## H-terminated Si(110) except at the reaction site, reaction SnH3* → SnH* + H2(g) (elimination from an adsorbed fragment; the group's H leaves with one of its own H atoms) at two bonded surface atoms (Si-SnH3 and Si-H), lateral cell area of 1.25 nm²
ωB97M-V//r2SCAN+rVV10 with a CCSD(T) cluster correction results
remark: not checked against measurements; a higher saddle may lie on the way; the surface rearranged as it relaxed
activation barrier: 1.52 eV
reverse barrier (from the adsorbed products): 1.04 eV

## α-cristobalite SiO₂(101) surface with a single-silanol density of 4.9 nm⁻², reaction O-SiMe3* + H2O → O-H* + SiMe3(OH) (inhibitor's displacement; following O-H* + SiMe3(NMe2) → O-SiMe3* + HNMe2; the grafted Si is bonded to one O of the surface), lateral cell area of 1.63 nm²
RPBE//r2SCAN+rVV10 results
remark: not checked against measurements
activation barrier (from the adsorbed state): 1.84 eV
transition-state energy (relative to the separated reactants): 1.49 eV
reverse barrier (from the adsorbed products): 1.79 eV

## amorphous Ta2O5 with 4.7 OH per nm², reaction O-H* + Ru(EtCp)(dmpd) → O-Ru(EtCp)* + Hdmpd (Ru(EtCp)(dmpd) = (2,4-dimethylpentadienyl)(ethylcyclopentadienyl)ruthenium), 1.27 nm² cell
ωB97M-V//r2SCAN+rVV10 results
remark: r2SCAN+rVV10 missed its lab check on barriers; a lower path may exist; one patch of a glass that a learned potential made; the saddle may be that of another motion; the slab has a lower form
activation barrier (from the adsorbed state): 0.77 eV
transition-state energy (relative to the separated reactants): -0.80 eV

## amorphous Si3N4 with 4.3 NH2 and 4.3 NH per nm², reaction C2H3O2* + H* → AcOH at a full inhibitor layer of acetic acid (bound by AcOH + NH2* → C2H3O2* + NH3; 4.3 per nm²), 1.16 nm² cell
HSE06-D3(BJ)//r2SCAN+rVV10 results
remark: r2SCAN+rVV10 missed its lab check on layers' densities and losses; a higher saddle may lie on the way; its edge-sharing tetrahedra may be unusually reactive; one patch of a glass that a learned potential made; the saddle may be that of another motion; the slab has a lower form
activation barrier: 2.16 eV

## H-passivated Ge(100)-2×1 with each dimer atom bonded to one H, reaction SiH3Me → SiH2Me* + H* (SiH3Me = methylsilane), slab cell with a surface area of 1.28 nm²
r2SCAN+rVV10 results
remark: this method missed its lab check on barriers
activation barrier (from the adsorbed state): 1.89 eV
transition-state energy (relative to the separated reactants): 1.63 eV

## unpassivated clean GaSb(110) surface, reaction P (adatom) + Sb (top layer) → P (top layer) + Sb (adatom) (an adatom's exchange into the top layer), lateral cell area of 1.58 nm²
HSE06-D3(BJ)//r2SCAN+rVV10 results
remark: not checked against measurements; a lower path may exist
activation barrier: 0.50 eV
reverse barrier: 0.68 eV

## pristine TiN(100), reaction [C5H4N]* + Ru(EtCp)(dmpd) → dmpd* + [C5H4N]Ru(EtCp)* (Ru(EtCp)(dmpd) = (2,4-dimethylpentadienyl)(ethylcyclopentadienyl)ruthenium) at a full inhibitor layer of pyridine (bound by pyridine → C5H4N* + ½ H2; 4.5 per nm²), less one molecule per cell,, slab cell with a surface area of 1.78 nm²
optB88-vdW//r2SCAN+rVV10 results
remark: not checked against measurements; a structure isn't fully relaxed; from a constrained structure, not a true saddle; its electronic state is in doubt
activation barrier (from the adsorbed state): 6.78 eV

## Cu₂O(100) surface bearing 5.6 bridging OH groups per nm², representing the native oxide of copper, reaction O-H* + Mo(C6H6)2 → O-Mo(C6H6)(C6H6·H)*, slab cell with a surface area of 1.43 nm²
r2SCAN+rVV10 results
remark: this method missed its lab check on barriers; a lower path may exist
activation barrier (from the adsorbed state): 1.45 eV

## hydroxylated monoclinic ZrO2(001), with 7.5 bridging OH per nm², reaction O-H* + HfCp(NMe2)3 → O-Hf(C5H5)(NMe2)2* + HNMe2 (first ligand exchange), lateral cell size 1.07 nm²
HSE06-D3(BJ)//r2SCAN+rVV10 results
remark: r2SCAN+rVV10 missed its lab check on barriers; crowded by its periodic images
activation barrier (from the adsorbed state): 0.31 eV
transition-state energy (relative to the separated reactants): -1.27 eV
reverse barrier (from the adsorbed products): 0.51 eV

## Co(0001) with 1.2 Br/nm² on the terrace, etch step *CoBr + *Br → CoBr2(g) (the Co is an adatom, and takes Br from the terrace), A = 0.84 nm² per surface cell
r2SCAN+rVV10 results
remark: not checked against measurements; a higher saddle may lie on the way; the saddle may be that of another motion
activation barrier: 0.17 eV
reverse barrier (from the adsorbed products): 0.16 eV

## hydroxylated bixbyite Y2O3(111), with 3.1 bridging OH per nm², reaction OH* + aniline → NHPh* + H2O (surface group's replacement), 1.94 nm² cell
RPBE//r2SCAN+rVV10 results
remark: not checked against measurements; a higher saddle may lie on the way; the product isn't quite the equation's
activation barrier (from the adsorbed state): 0.74 eV
transition-state energy (relative to the separated reactants): 0.78 eV
reverse barrier (from an intermediate): 0.30 eV
overall barrier (largest rise from any state to a later one, desorption included): 1.49 eV

## bare ruthenium(0001), reaction APTES → Si(OEt)2(C3H8N)* + OEt* (APTES = (3-aminopropyl)triethoxysilane), slab cell with a surface area of 1.01 nm²
rev-vdW-DF2//r2SCAN+rVV10 results
remark: r2SCAN+rVV10 missed its lab check on barriers; crowded by its periodic images
activation barrier (from the adsorbed state): 0.10 eV
transition-state energy (relative to the separated reactants): -2.02 eV

## bare tungsten(110), reaction AlEt3 → AlEt2* + Et* (AlEt3 = triethylaluminium), slab cell with a surface area of 1.13 nm²
optB88-vdW//r2SCAN+rVV10 results
remark: r2SCAN+rVV10 missed its lab check on barriers; a lower path may exist; a lower, reacted state exists; the saddle may be that of another motion
activation barrier (from the adsorbed state): -0.03 eV

## amorphous TiO2, reaction Ti-O + H2O → Ti-OH + H-O of one molecule with one Ti-O bond, at one 2.02 Å bond picked as typical, with the attacked Ti bonded to 6 O, and the leaving O to 3 Ti at angles of 101° and 138° to the bond
rev-vdW-DF2 on r2SCAN+rVV10 geometries results
remark: barely checked against measurements; a learned potential made the glass; other bonds change too; probably about 0.2 eV too low, to judge by coupled cluster on molecules; the search is unsure in glasses with a metal; includes the molecule's move from another atom, where it may react more easily; the attacked bond doesn't fully break; a higher saddle may lie on the way
activation barrier (from the molecule's lowest state beside the bond): 0.48 eV

## amorphous WO3 with 4.1 OH per nm² (a model of tungsten's native oxide), reaction butanal → C4H7O* + H* (as an enolate), 1.46 nm² cell
rev-vdW-DF2//r2SCAN+rVV10 results
remark: r2SCAN+rVV10 missed its lab check on barriers; a lower path may exist; one patch of a glass that a learned potential made
activation barrier (from the adsorbed state): 1.29 eV
transition-state energy (relative to the separated reactants): 0.30 eV

## MgSiO₃ (amorphous), reaction Si-O + NH3 → Si-NH2 + H-O of one molecule with one Si-O bond, at one 1.56 Å bond picked for a low transition state and for a low product, with the attacked Si bonded to 4 O, and the leaving O to 1 Si and 1 Mg at an angle of 135° to the bond
r2SCAN on r2SCAN+rVV10 geometries results
remark: barely checked against measurements; a learned potential made the glass; other bonds change too; probably about 0.2 eV too low, to judge by coupled cluster on molecules; the search is unsure in glasses with a metal; includes the molecule's move from another atom, where it may react more easily; the attacked bond doesn't fully break; a higher saddle may lie on the way
activation barrier (from the molecule's lowest state beside the bond): 1.48 eV

## clean Si(001) 2×1, reaction Sb (adatom) + Si (top layer) → Sb (top layer) + Si (adatom) (an adatom's exchange into the top layer), lateral cell area of 2.36 nm²
rev-vdW-DF2//r2SCAN+rVV10 results
remark: not checked against measurements; a bare dimer is flat rather than buckled in some state; its electronic state is in doubt; other bonds change too
activation barrier: 1.49 eV
reverse barrier: 1.38 eV

## H-covered Si(001)-2×1, with one Ge atom just under the site, reaction Si2H6(g) + H* → SiH3* + SiH4(g) (exchange with a surface group; the molecule's Si atom gives one of its own H atoms to the leaving group, and takes the surface's) at a surface Si atom, 2.36 nm² cell
rev-vdW-DF2//r2SCAN+rVV10 results
remark: not checked against measurements
activation barrier (from the adsorbed state): 1.75 eV
transition-state energy (relative to the separated reactants): 1.40 eV
reverse barrier (from the adsorbed products): 1.85 eV
overall barrier (largest rise from any state to a later one, desorption included): 1.75 eV

## OH-terminated amorphous HfO₂ (6.7 OH nm⁻²), reaction HfCpCl3 → Hf(C5H5)Cl2* + Cl* (HfCpCl3 = trichloro(cyclopentadienyl)hafnium), slab cell with a surface area of 1.19 nm²
HSE06-D3(BJ)//r2SCAN+rVV10 results
remark: r2SCAN+rVV10 missed its lab check on barriers; one patch of a glass that a learned potential made
activation barrier (from the adsorbed state): 0.68 eV
transition-state energy (relative to the separated reactants): -1.87 eV

## bare Mo(110), reaction H2 → H* + H*, 1.12 nm² cell
r2SCAN+rVV10 results
remark: this method missed its lab check on barriers
activation barrier (from the adsorbed state): 0.05 eV
transition-state energy (relative to the separated reactants): -0.45 eV

## a-Si:H (10% H, H₁₂Si₁₀₈ cell), reaction Si-Si + NH3 → Si-NH2 + H-Si of one molecule with one Si-Si bond, at one 2.48 Å bond picked for a low transition state, with the attacked Si bonded to 1 H and 3 Si, and the leaving Si to 4 Si at angles of 101°, 118° and 126° to the bond
rev-vdW-DF2 on r2SCAN+rVV10 geometries results
remark: barely checked against measurements; a learned potential made the glass; other bonds change too; probably about 0.2 eV too low, to judge by coupled cluster on molecules; the highest of 2 saddles; includes the molecule's move from another atom, where it may react more easily
activation barrier (from the molecule's lowest state beside the bond): 1.46 eV

## hydroxylated rutile SnO₂(110) with terminal OH at 4.7 nm⁻² and bridging OH at 4.7 nm⁻², reaction O-H* + HfCl4 → O-HfCl3* + HCl (first ligand exchange), lateral cell area of 1.29 nm²
rev-vdW-DF2//r2SCAN+rVV10 results
remark: r2SCAN+rVV10 missed its lab check on barriers; a higher saddle may lie on the way; a more strongly bound state lies off this path; sensitive to the slab's thickness
activation barrier (from the adsorbed state): 0.61 eV
overall barrier (largest rise from any state to a later one, desorption included): 0.80 eV

## pristine (110) facet of AlAs, reaction SiH4(g) → SiH3* + H* (dissociative adsorption; SiH3 goes to the As atom and H to the Al atom) at two bonded surface atoms (bare Al and bare As), lateral cell size 1.36 nm²
RPBE//r2SCAN+rVV10 results
remark: r2SCAN+rVV10 missed its lab check on barriers
activation barrier (from the adsorbed state): 0.87 eV
transition-state energy (relative to the separated reactants): 0.91 eV
reverse barrier: 1.01 eV
overall barrier (largest rise from any state to a later one): 0.91 eV